We ran r2SCAN on YScSi2O7 [C2] and found that its calculated widest band gap in the vicinity of the Fermi level is 5.286 eV and its calculated occupied-unoccupied gap is 5.286 eV.
When a sheet of 2H-SnS2 [P-3m1] (1 layer) is calculated with LDA, the IP is 6.91 eV. When SnS2 (P-3m1) is measured, the ionisation energy is 6.44 eV (single crystal, 300 K, slight surface contamination, possible band bending, XPS).
We ran MACE-MPA-0 (machine-learned potential) on a neutral boron vacancy defect (site 2 of 2) in Al2B3N5 [C2] (30-atom cell, chemical potentials of the pure elements) and found that its E_f is 5.29 eV.
When Zn2SnSiO6 [R3] is calculated with SevenNet-l3i5+D3(BJ) (machine-learned potential), the E_f is -1.87 eV per atom.
When the (0001) surface of hcp Tb [P63/mmc] (5.6 Å film) is calculated with PBE (remark: doubtful: the cells may be in different spin or electronic states, so their differences needn't come from the stated change), the N(E) within ~0.2 eV of EF is 1.530 states/eV per atom, the electron spin polarization in an energy window around EF is 17.41 % and the maximum site-projected spin moment is 6.819 Bohr magnetons.
When KNaIn2Te4 (potassium sodium indium telluride) [I422] is calculated with PET-OMAD-S (machine-learned potential), the atomic volume is 31.7 Å3/atom.
When ordered Hf0.125Ti0.875Si [Pm] is calculated with PBEsol, the N(E) within ~0.4 eV of EF is 0.389 states/eV per atom.
We ran PET-MAD-S 1.6 (machine-learned potential) on a neutral molybdenum vacancy defect in MoB4 (molybdenum boride) [Immm] (Mo-rich limit, 25-atom supercell) and found that its E_f is 4.82 eV.
We ran PBE on a neutral sulfur vacancy defect (next to 3 Sn) in HfSnS4 (hafnium tin sulfide) [P-3m1] (24-atom cell, chemical potentials of the pure elements) (remark: doubtful: it includes the strain energy of another functional's geometry) and found that its E_f is 1.27 eV.
We ran revPBE on Si5C3 [P-43m] and found that its calculated bandgap energy is 0.00 eV.
When Ge3Sb2Se3Te3 [Cm] is calculated with PET-MAD-S 1.6 (machine-learned potential), the atomic volume is 29.3 Å3/atom.
When a (001)-oriented film of Na2CuInP2 (sodium copper indium phosphide) (thickness ~7 Å, K replacing the outermost Na atoms) is calculated with r²SCAN+D3(BJ), the work function Φ is 1.72 eV.
We ran GLLB-SC on HfPtS2Se2 [Pm] (remark: doubtful) and found that its effective mass of electrons is 0.42 m_e.
We ran PBEsol on zirconium incorporated on the tungsten sublattice (site 2 of 3) in ordered W0.875Mo0.125 [P-4m2] (doped with 3.57% zirconium) and found that its N(E) within ~0.4 eV of EF is 0.465 states/eV per atom.
When a sheet of ZrSeS2 [Pm] (2 layers) is calculated with r²SCAN+D3(BJ) (remark: doubtful), the EA is 4.92 eV.
We ran PBE+U+D3(BJ) on nitrogen incorporated on the oxygen sublattice in RbCuO (rubidium copper oxide) [I4/mmm] (doped with 25% nitrogen) and found that its calculated occupied-unoccupied gap is 0.609 eV.
We ran SCAN on a (001) slab of MgO (magnesium oxide) (10.5-Å-thick slab) and found that its EA is 1.28 eV. Experiment gives MgO (Fm-3m) an electron affinity of 1 eV.
We ran MACE-MPA-0 (machine-learned potential) on a (110) slab of HfW intermetallic [Pm-3m] (14.0-Å-thick slab) and found that its surface energy γ is 2.19 J/m^2.
When MoCuAl4 [I4/mmm] is calculated with PBEsol, the atomic volume is 17.3 Å3/atom.
When a neutral W vacancy in TaWTe4 [P-6m2] (24-atom cell) is calculated with r²SCAN+rVV10, the N(E) within ~0.4 eV of EF is 0.613 states/eV per atom.
We ran PBEsol on Ge2Sb2Te5 [Cm] and found that its lattice constant a is 13.32 Å, its b is 5.996 Å, its c lattice constant is 9.414 Å, its D_calc is 6.380 g cm⁻³, its average nearest-neighbour interatomic distance is 2.845 Å and its β angle of the conventional unit cell is 134.7 deg. Measurements on Ge2Sb2Te5 (trigonal, P-3m1) find a density of 6.441 g/cm³ (X-ray density).
We ran LDA on GaAlAsSb [R3m] and found that its calculated widest band gap in the vicinity of the Fermi level is 0.286 eV and its calculated occupied-unoccupied gap is 0.286 eV.
When B substituting for C in Ta2GaC MAX phase [P63/mmc] (1 in 8) is calculated with MACE-MPA-0 (machine-learned potential), the energy of substitution is 0.15 eV.
We ran HSEsol on Ba2NbRuO6 (barium niobium ruthenium oxide) [Fm-3m] and found that its maximum site-projected spin moment is 0.658 Bohr magnetons.
We ran revPBE+D3(BJ) on Cd2In2AlGaO8 [C2/m] and found that its effective mass of electrons is 0.19 m_e.
We ran r²SCAN+D3(BJ)-ATM on the GeSiN2O(001) surface [P2_1] (4.8-Å-thick slab) and found that its surface energy γ is 1.76 J/m^2.
When CdHgMg2Se4 (cadmium mercury magnesium selenide) [Pmm2] is calculated with PBE, the atomic volume is 28.5 Å3/atom.
We ran PBE on Sc3GaO6 [R3] and found that its E_f is -3.07 eV per atom.
We ran PET-MAD-S 1.6 (machine-learned potential) on a (100) slab of RhNiAs (rhodium nickel arsenide) [P4/nmm] (5.3-Å-thick slab) and found that its surface energy γ is 1.62 J/m^2.
When a (001)-oriented film of Ta2VC3 (tantalum vanadium carbide) (≈14-Å-thick layer, film plane {110} in the underlying cubic frame, outermost Ta exchanged for Mo) is calculated with optB88-vdW, the N(E) within ~0.2 eV of EF is 0.509 states/eV per atom.
When ordered Si0.5Sn0.25Ge0.25 [Pm] is calculated with PBEsol (remark: doubtful: it includes the strain energy of another functional's geometry), the E_f is 0.08 eV per atom.
We ran HSE06 on PtI2 (platinum iodide) [P-1] and found that its calculated widest band gap in the vicinity of the Fermi level is 2.065 eV and its calculated occupied-unoccupied gap is 2.065 eV.